First-principles data

## reaction 3 [Al(N(CH3)2)3]2(g) + Ru(tmm)(CO)3(g) → RuAl6(s) + 53/6 HN(CH3)2(g) + 55/6 CH3NCH2(g) + 4/3 CH3CCH(g) + 3 CO(g) + 1/2 H2(g), tmm: trimethylenemethane
optB88-vdW//rev-vdW-DF2 results
remark: this method missed its lab check, putting depositions too far uphill
ΔE_rxn (electronic): 24.86 eV
thermodynamic driving force as ΔG of reaction at 200 °C, each gas at 1 bar: 8.33 eV
thermodynamic driving force as ΔG of reaction at 300 °C, each gas at 1 bar: 5.19 eV
thermodynamic driving force as ΔG of reaction at 400 °C, each gas at 1 bar: 2.07 eV

## (101) surface of α-cristobalite SiO2 with a single-silanol density of 4.9 nm⁻², etch step (*O)3ZrF + HF(g) + H2O(g) → (*O)2ZrF2···*OH + H2O(g) (HF adding across the Zr-O back bond, with H2O as the proton's relay; Zr in place of the reacting Si atom), 1.63 nm² surface cell
r2SCAN+rVV10 results
product Zr-F bond length (new bond): 1.96 Å
product O-H bond length (new bond): 0.97 Å

## H interstitial at the Σ3 [1-10](111) symmetrical tilt boundary of bcc Mo, coverage of 1 H per 0.17 nm² of grain boundary, loaded in tension perpendicular to the boundary at 0 K without Poisson contraction, 30-site bicrystal supercell with a smallest lateral dimension of 4.5 Å and boundaries separated by 14 Å, strain referenced to the pristine bicrystal's length
DFT-r2SCAN results
distance between the H-Mo neighbours that the load stretches most (at 0% strain): 2.21 Å
largest void radius at 0% strain (measured to the nearest nucleus): 1.9 Å

## gaseous TaHF2, name: difluorohydridotantalum
B2GP-PLYP-D3(BJ)//ωB97X-D3(BJ) results
remark: the singlet is spin-contaminated, so the true gap may differ much; a ground state's spin is unsure
singlet–triplet electronic energy gap (ES − ET): 0.17 eV

## perovskite polymorph of SrTiO3, (111) layer biaxially strained by -3%, C2/m space group, pseudocubic axes a, b, c sorted from shortest to longest
PBEsol on r2SCAN+rVV10 geometries results
remark: not checked against measurements
mean Born dynamical charge of strontium in the a direction: 2.52 e
mean strontium dynamical effective charge along the b axis: 2.56 e
mean Z*cc(Sr): 2.56 e
mean Born dynamical charge of titanium in the a direction: 7.23 e
mean titanium dynamical effective charge along the b axis: 7.29 e
mean Z*cc(Ti): 7.29 e

## the gas-phase dissociative electron attachment e⁻ + MePO3H2 → CH2P(O)(OH)2⁻ + H, parent molecule: methylphosphonic acid
CCSD(T)//ωB97X-D3(BJ) results
remark: not checked against measurements
Eth (thermochemical, 0 K): 2.54 eV

## Mg replacing Co at the Σ11 (113)[1-10] STGB in fluorite-structure CoSi2, Co substitutional site, 0.5 Å off the boundary plane, 1 solute/0.94 nm²
DFT-r2SCAN results
remark: not checked against measurements
solute segregation energy, referenced to a substitutional site in bulk CoSi2 (negative values favour segregation): -2.34 eV

## aqueous [ZrCl3(OH)(H2O)2], distorted octahedral, singlet
B3LYP-D4/C-PCM with no outer waters results
shortest bonded Zr–Cl distance: 2.440 Å
longest bonded Zr–Cl distance: 2.475 Å
Zr–OOH distance: 1.907 Å
shortest Zr–OH2 bond length: 2.304 Å
maximum Zr–O distance to coordinated water: 2.312 Å

## a vacancy of N in free-standing monolayer ZrNCl (β)
DFT-HSE06 results
remark: a shallow level, mostly set by the cell's size; depends on the cell's size; such values missed their lab check
trap level Et − Ev (0/1+): 2.52 eV
trap depth Ec − Et (0/1+): 0.37 eV
charge-state transition energy E(+1/0) on the absolute vacuum scale: -4.91 eV

## three-coordinated Ge defect (2 × Ge, 1 × O neighbors) near the interface of Ge(001) with Al2O3, 0.3 Å into the Ge from interface 2, the lower (001) face of Ge against Al2O3, total charge 0, reaction: Ge• + H2 → Ge-H + H
RPBE results
remark: one path at one site in one model; the released atom ends up bonded, not free; an end point may not be fully relaxed; more than one step, with one saddle converged; not checked against measurements
reverse energy barrier: 0.53 eV

## o-phase Hf0.5Zr0.5O2(100) on an amorphous SiO2 layer, Hf atom (bonded to 6 O at 2.05 to 2.28 Å and 1 Si at 2.99 Å; 2.0 Å from the defect's centre; 1.4 Å into the orthorhombic Hf0.5Zr0.5O2 from the interface) at an O vacancy (charge 0; 0.3 Å into the orthorhombic Hf0.5Zr0.5O2 from the interface) in a stack
HSE06 ΔSCF results
remark: atoms' shifts narrowly missed their lab check; one small model of the interface; the alloy is an ordered stand-in; the frozen core made Hf's shifts 21% too large in test molecules
Hf 4f core-level shift (CLS) referenced to the same atom in the defect-free cell: -0.16 eV

## electron-impact cracking of CH2Br2 gas to CHBr2⁺ + H + 2e⁻
r2SCAN-D4//ωB97X-D3(BJ) results
Eth (thermochemical, 0 K): 12.00 eV